formula & system & functional & remark & result \\
\hline
freestanding (011)-oriented HfO2 thin film 8 cation layers thick, cut from the ferroelectric orthorhombic Pca2_1 phase & polar axis c, at +1.5% biaxial strain, with 1 × (OH⁻ added on the positive face and H⁺ added on the negative face) per 38 Å² cell & r2SCAN+rVV10 & not checked against measurements & surface energy (mean of both faces, relative to the equally strained crystal and free H2O at 0 K) 1.5 J/m²; energy relative to the bulk monoclinic (P21/c) phase without strain and free H2O at 0 K 505.6 meV per cation; energy of the equally strained crystal that it was cut from relative to the bulk monoclinic (P21/c) phase without strain 63.0 meV per cation; energy change from the bare film (per pair of charges put on the faces, taking up H2O, negative if favorable) -2.883 eV \\
a free-standing (100) film of 6 cation layers cut from monoclinic (P21/c) Hf0.5Zr0.5O2 & Hf and Zr in alternate planes, with 2 × (O added as a peroxide) on each face per 27 Å² cell & PBEsol on r2SCAN+rVV10 geometries & not checked against measurements & surface energy (mean of both faces, relative to the crystal and free O2 at 0 K) 1.9 J/m²; energy relative to the bulk monoclinic (P21/c) phase and free O2 at 0 K 537.9 meV per cation; energy change from the bare film (per O added as a peroxide, taking up O2, negative if favorable) 0.161 eV; magnitude of the difference between its faces' vacuum levels 0.01 eV \\
freestanding (011)-oriented ZrO2 thin film 12 cation layers thick, cut from the ferroelectric orthorhombic Pca2_1 phase & polar axis c, with 3 H2O taken up on each face and 1 × (H⁺ taken off on the positive face and H⁺ added on the negative face) per 38 Å² cell & r2SCAN+rVV10 & not checked against measurements & surface energy (mean of both faces, relative to the crystal and free H2O at 0 K) -0.1 J/m²; energy relative to the bulk monoclinic (P21/c) phase and free H2O at 0 K 19.7 meV per cation; energy of the crystal that it was cut from relative to the bulk monoclinic (P21/c) phase 34.8 meV per cation \\